Calculated properties

| compound | space group | functional | result |
|---|---|---|---|
| SrYIO6 | P-31c | r²SCAN | electron effective mass m_n* (density of states) 0.72 m_0; effective density of states for electrons at T = 300 K 1.5e+19 cm^-3; energy distance from the lowest conduction band to the next 0.36 eV; hole eff. mass 6.5 m_0; m*_DOS,h 10 m_0; VB effective density of states at 300 K 8.2e+20 cm^-3 |
| BaSnTe2 | P4/mmm | r²SCAN+rVV10 | electron effective mass m_n* (density of states) 0.37 m_0; effective density of states for electrons at T = 300 K 5.6e+18 cm^-3; energy distance from the lowest conduction band to the next 0.02 eV; hole eff. mass 0.15 m_0; m*_DOS,h 0.24 m_0; VB effective density of states at 300 K 3e+18 cm^-3 |
| Ra2CuV2F12 | P1 | r²SCAN+U | electron effective mass m_n* (density of states) 19 m_0; effective density of states for electrons at T = 300 K 2.1e+21 cm^-3; energy difference from the first conduction band to the next with the same spin 0.58 eV; m*_DOS,h 30 m_0; VB effective density of states at 300 K 4e+21 cm^-3; valence-band separation E_v1 − E_v2 within the VBM spin channel 0.13 eV |
| α-SrCN2 | - | r²SCAN | electron effective mass m_n* (density of states) 0.68 m_0; effective density of states for electrons at T = 300 K 1.4e+19 cm^-3; energy distance from the lowest conduction band to the next 0.36 eV; hole eff. mass 1.5 m_0; m*_DOS,h 3.5 m_0; VB effective density of states at 300 K 1.6e+20 cm^-3 |
| Rb4LiCu3F12 | I4/mmm | r²SCAN | electron effective mass m_n* (density of states) 1.7 m_0; effective density of states for electrons at T = 300 K 5.7e+19 cm^-3; energy difference from the first conduction band to the next with the same spin 0.26 eV; hole eff. mass 0.90 m_0; m*_DOS,h 4.8 m_0; VB effective density of states at 300 K 2.6e+20 cm^-3 |
| KGaF4 | Cmcm | r²SCAN | electron effective mass m_n* (density of states) 0.59 m_0; effective density of states for electrons at T = 300 K 1.1e+19 cm^-3; energy distance from the lowest conduction band to the next 2.46 eV; hole eff. mass 7.2 m_0; m*_DOS,h 16 m_0; VB effective density of states at 300 K 1.5e+21 cm^-3 |
| kaliochalcite (KCu2H3S2O10) | - | r²SCAN | electron effective mass m_n* (density of states) 25 m_0; effective density of states for electrons at T = 300 K 3.1e+21 cm^-3; energy difference from the first conduction band to the next with the same spin 3.49 eV; hole eff. mass 8.3 m_0; m*_DOS,h 7.9 m_0; VB effective density of states at 300 K 5.5e+20 cm^-3 |
| Ra(OH)Cl·2H2O | P4/nmm | r²SCAN+rVV10 | electron effective mass m_n* (density of states) 0.38 m_0; effective density of states for electrons at T = 300 K 6e+18 cm^-3; energy distance from the lowest conduction band to the next 0.10 eV; hole eff. mass 6.5 m_0; m*_DOS,h 9.5 m_0; VB effective density of states at 300 K 7.3e+20 cm^-3 |
| CaTi4O8 | P-1 | r²SCAN+U | electron effective mass m_n* (density of states) 3.1 m_0; effective density of states for electrons at T = 300 K 1.3e+20 cm^-3; energy difference from the first conduction band to the next with the same spin 0.11 eV; hole eff. mass 9.4 m_0; m*_DOS,h 18 m_0; VB effective density of states at 300 K 1.9e+21 cm^-3 |
| Cs2Ce2SnS6 | C2/m | r²SCAN+rVV10 | electron effective mass m_n* (density of states) 25 m_0; effective density of states for electrons at T = 300 K 3.1e+21 cm^-3; energy distance from the lowest conduction band to the next 0.00 eV; hole eff. mass 4.3 m_0; m*_DOS,h 5.9 m_0; VB effective density of states at 300 K 3.6e+20 cm^-3 |
| EuSnF7 | P21/c | r²SCAN | electron effective mass m_n* (density of states) 16 m_0; effective density of states for electrons at T = 300 K 1.6e+21 cm^-3; energy difference from the first conduction band to the next with the same spin 0.00 eV; energy of the opposite-spin conduction band minimum above the CBM 3.73 eV; m*_DOS,h 27 m_0; VB effective density of states at 300 K 3.5e+21 cm^-3 |
| K2IrH2F8 | P21/c | r²SCAN | electron effective mass m_n* (density of states) 21 m_0; effective density of states for electrons at T = 300 K 2.3e+21 cm^-3; energy difference from the first conduction band to the next with the same spin 0.00 eV; energy of the opposite-spin conduction band minimum above the CBM 2.26 eV; hole eff. mass 43 m_0; m*_DOS,h 12 m_0 |
| BaSO3 | Pm | r²SCAN | electron effective mass m_n* (density of states) 4.3 m_0; effective density of states for electrons at T = 300 K 2.2e+20 cm^-3; energy distance from the lowest conduction band to the next 0.19 eV; hole eff. mass 3.3 m_0; m*_DOS,h 3.9 m_0; VB effective density of states at 300 K 1.9e+20 cm^-3 |
| Sr3Fe3SbSi2O14 | P321 | r²SCAN+U | electron effective mass m_n* (density of states) 6.6 m_0; effective density of states for electrons at T = 300 K 4.3e+20 cm^-3; energy difference from the first conduction band to the next with the same spin 0.08 eV; energy of the opposite-spin conduction band minimum above the CBM 0.16 eV; hole eff. mass 4.7 m_0; m*_DOS,h 2.5 m_0 |
| AgZnScCl6 | P-31c | r²SCAN | electron effective mass m_n* (density of states) 8.4 m_0; effective density of states for electrons at T = 300 K 6.1e+20 cm^-3; energy distance from the lowest conduction band to the next 0.00 eV; hole eff. mass 2.1 m_0; m*_DOS,h 7.8 m_0; VB effective density of states at 300 K 5.5e+20 cm^-3 |
| Rb2RuO2F4 | C2/m | r²SCAN | electron effective mass m_n* (density of states) 13 m_0; effective density of states for electrons at T = 300 K 1.2e+21 cm^-3; energy distance from the lowest conduction band to the next 0.04 eV; hole eff. mass 18 m_0; m*_DOS,h 26 m_0; VB effective density of states at 300 K 3.3e+21 cm^-3 |
| Bi4Mn3ScO12 | C2 | r²SCAN+U | electron effective mass m_n* (density of states) 5.7 m_0; effective density of states for electrons at T = 300 K 3.4e+20 cm^-3; energy difference from the first conduction band to the next with the same spin 0.38 eV; energy of the opposite-spin conduction band minimum above the CBM 1.32 eV; hole eff. mass 2.7 m_0; m*_DOS,h 1.6 m_0 |
| Rb3Sr(PO4)2 | C2/m | r²SCAN | electron effective mass m_n* (density of states) 2.1 m_0; effective density of states for electrons at T = 300 K 7.5e+19 cm^-3; hole eff. mass 7.4 m_0; m*_DOS,h 9.8 m_0; VB effective density of states at 300 K 7.6e+20 cm^-3; valence-band separation E_v1 − E_v2 within the VBM spin channel 0.02 eV |
| Ba2LuS3Br | P4/nmm | r²SCAN+rVV10 | electron effective mass m_n* (density of states) 0.88 m_0; effective density of states for electrons at T = 300 K 2.1e+19 cm^-3; energy distance from the lowest conduction band to the next 0.01 eV; hole eff. mass 1.0 m_0; m*_DOS,h 2.3 m_0; VB effective density of states at 300 K 8.5e+19 cm^-3 |
| KCrUO6(NO3) | P2_1/c | r²SCAN | electron effective mass m_n* (density of states) 13 m_0; effective density of states for electrons at T = 300 K 1.2e+21 cm^-3; energy distance from the lowest conduction band to the next 0.00 eV; hole eff. mass 8.2 m_0; m*_DOS,h 5.4 m_0; VB effective density of states at 300 K 3.2e+20 cm^-3 |
| PrPS4 | I4_1/acd | r²SCAN | electron effective mass m_n* (density of states) 4.5 m_0; effective density of states for electrons at T = 300 K 2.4e+20 cm^-3; energy distance from the lowest conduction band to the next 0.00 eV; hole eff. mass 2.3 m_0; m*_DOS,h 3.7 m_0; VB effective density of states at 300 K 1.8e+20 cm^-3 |
| TlPuV2O8 | C2/m | r²SCAN | electron effective mass m_n* (density of states) 22 m_0; effective density of states for electrons at T = 300 K 2.7e+21 cm^-3; energy difference from the first conduction band to the next with the same spin 0.06 eV; energy of the opposite-spin conduction band minimum above the CBM 0.41 eV; hole eff. mass 3.4 m_0; m*_DOS,h 4.0 m_0 |
| Na2ErWO4(PO4) | Ibca | r²SCAN | electron effective mass m_n* (density of states) 5.0 m_0; effective density of states for electrons at T = 300 K 2.8e+20 cm^-3; energy distance from the lowest conduction band to the next 0.00 eV; hole eff. mass 11 m_0; m*_DOS,h 14 m_0; VB effective density of states at 300 K 1.3e+21 cm^-3 |
| Cs3Nd2TbTe6 | C2/m | r²SCAN+rVV10 | electron effective mass m_n* (density of states) 1.2 m_0; effective density of states for electrons at T = 300 K 3.4e+19 cm^-3; energy distance from the lowest conduction band to the next 0.27 eV; hole eff. mass 0.55 m_0; m*_DOS,h 1.1 m_0; VB effective density of states at 300 K 2.8e+19 cm^-3 |